First-principles data

[r²SCAN] Au4Mg2Pt in I4/mmm: lightness in the CIE L*a*b* color space = 83, CIELAB a* (+ red, − green) = 0.00, b* (CIELAB color) = 8, C* = 8
[r²SCAN] Ca2LaGe4 in Immm: wavelength of the reflectance dip = 630 nm, R_min at the reflectivity dip = 31 %
[r²SCAN shifted to the HSE06 gap] Ba5Ta2O9(O2) in C2/c: refractive index at 589 nm at 19° to the c axis = 1.98, RI at 589 nm (along b) = 1.98, real part of the refractive index at 589 nm with the electric field 21° off the a axis = 2.00
[HSE] IrO6Pb2Tl2 in P-1: theoretical minimum direct band gap = 0.68 eV
[r²SCAN] CoRu2Sc4Sn in R-3m: minimum Sc–Co interatomic distance = 2.65 angstrom, minimum Sc–Ru interatomic distance = 2.73 angstrom, minimum Sc–Sn interatomic distance = 2.91 angstrom
[r²SCAN] RuZn4Zr in F-43m: bulk modulus B = 155 GPa
[r²SCAN+rVV10] BiSe4Tl3 in R-3m: onset of interband transitions = 0.46 eV, solar absorptance of an opaque sample = 53 %, light transmittance τv of a 10 nm layer = 23 %, bandwidth of hyperbolic dispersion = 0.00 eV, mean interband ε″ (800–2500 nm) = 13
[r²SCAN] DyAgSe2 in I41md: mh* (ab plane) = 0.34 mₑ, hole effective mass along c = 3.5 mₑ